First-principles data

KLaPuBr6 (P-31c) by r2SCAN+rVV10 -> enthalpy of formation -2.01 eV atom⁻¹
Ca3Zn9Ga2 (Immm) by r2SCAN meta-GGA -> NN Zn–Zn separation 2.56 Å, NN Zn–Ga separation 2.58 Å, NN Ca–Zn separation 3.05 Å
Mg4CaGe2 (P4_2/mnm) by r2SCAN meta-GGA -> average QTAIM charge of Ca 1.40 e, average QTAIM charge of Ge -3.02 e
D022 Al3Nb by r2SCAN meta-GGA -> CIELAB lightness L* 78, CIELAB red-green coordinate a* 2, yellowness (b*) -3, C* (CIELAB color) 4
LaAuInGa2 (Imm2) by r2SCAN meta-GGA -> imaginary part of the interband dielectric function at 3 eV 17, imaginary part of the interband dielectric function at 5 eV 6.6
KGe (I4_1/acd) by r2SCAN meta-GGA -> B/G 1.61, longitudinal speed of sound 3.30 km/s, shear-wave speed c_s 1.93 km/s, average speed of sound 2.14 km/s, Debye characteristic temperature 202 K, amorphous limit of the lattice thermal conductivity 0.40 W m-1 K-1
SnFeNa2S4 (I-4) by HSE06 hybrid DFT -> calculated minimum direct energy gap 2.56 eV, calculated E_g (with SOC) 2.43 eV; vs experiment: NaSn0.5Fe0.5S2 (alloy, trigonal, R-3m): band gap = 1.5 eV (powder)
Ta7Fe6 (R-3m) by r2SCAN meta-GGA (remark: metallic, and in good metals electrons carry most of the heat) -> B/G 2.10, longitudinal speed of sound 4.89 km/s, shear-wave speed c_s 2.64 km/s, average speed of sound 2.95 km/s, Debye characteristic temperature 357 K, amorphous limit of the lattice thermal conductivity 0.94 W m-1 K-1
Fe10ZrY (Pmmm) by r2SCAN meta-GGA -> Y magnetic moment -0.36 μB, Zr magnetic moment -0.66 μB
HgCs3Cl5 (Pnma) by r2SCAN+rVV10 shifted to the HSE06 gap -> direct absorption onset at α = 1 μm⁻¹ 4.34 eV, calculated absorption onset energy minus bandgap 0.08 eV, direct absorption onset at α = 10 μm⁻¹ 4.84 eV, optical absorption coefficient for vertical transitions at a wavelength of 589 nm 0.00 per μm, ideal solar cell efficiency η (thickness L = 0.5 μm, direct absorption) 0.0 %
Si2H2S3 (P-42_1c) by r2SCAN+rVV10 -> average volume of silicon atoms by Bader partitioning 5.8 Å³, average volume of hydrogen atoms by Bader partitioning 11.2 Å³, average volume of sulfur atoms by Bader partitioning 31.3 Å³
MoNaF4 (P2_1/c) by r2SCAN+U -> Néel point 4.3 K, mean-field critical temperature 7.8 K, Curie–Weiss temperature -0.46 K, bandwidth of the spin-wave dispersion 2.0 meV, spin-wave velocity along the fastest direction 0.38 km/s, magnon velocity (minimum) 0.13 km/s
Pd9MgY2 (P4/mmm) by r2SCAN meta-GGA -> average QTAIM charge of Y 1.74 e, average QTAIM charge of Mg 1.61 e, average QTAIM charge of Pd -0.56 e
C12H17NO4 (P-1) by r2SCAN+rVV10 -> m_e* (DOS) 7.2 m0, N_c at 300 K 4.9e+20 cm^-3, splitting between the lowest and second-lowest conduction bands 0.04 eV, hole effective mass 8.0 m0, m_dh* 5.7 m0, N_v at 300 K 3.4e+20 cm^-3
Nb6Ba3Si4O26 (P-62m) by r2SCAN + spin-orbit coupling -> valence-band spin splitting 1 meV, spin splitting Δ_CB 0.00 meV
Zr4GeTe5 (C2/m) by r2SCAN+rVV10 -> NN Zr–Ge separation 2.69 Å, NN Zr–Te separation 2.87 Å
RhCsF5 (Imma) by r2SCAN meta-GGA -> m_e* (DOS) 40 m0, N_c at 300 K 6.3e+21 cm^-3, energy separation to the next conduction band of the same spin 0.46 eV, hole effective mass 5.5 m0, m_dh* 9.9 m0, N_v at 300 K 7.8e+20 cm^-3
Rh2ScLi3O6 (C2/m) by r2SCAN meta-GGA -> average volume per atom 9.5 Å³/atom
Mn2Li6O7 (P-1) by HSE06 hybrid DFT -> calculated band gap 3.68 eV
Cu3Ti2Ta2O12 (C2/m) by r2SCAN meta-GGA -> splitting between the top valence band and the next same-spin band 0.00 eV
Pt2Co (Cmcm) by r2SCAN meta-GGA -> ρλ figure of merit along the worst transport axis 11.4 ×10⁻¹⁶ Ω m², spin polarization of the current 2 %
K2CuFeCl6 (Fm-3m) by HSE06 hybrid DFT -> max abs(m) in Fe atomic spheres 4.04 μB
NpHAt2 (R3m) by r2SCAN+rVV10 -> electron occupation of the 6d subshell per neptunium atom 2.1, centre of gravity of the occupied Np 6d states with respect to the top of the valence band -2.99 eV, electron occupation of the 5f subshell per neptunium atom 4.2, centre of gravity of the occupied Np 5f states with respect to the top of the valence band -0.24 eV, electron occupation of the 1s subshell per hydrogen atom 1.1, centre of gravity of the occupied H 1s states with respect to the top of the valence band -3.27 eV
ScZr2NbO (P4/mmm) by r2SCAN meta-GGA -> avg. Im ε_inter for λ from 800 to 2500 nm 39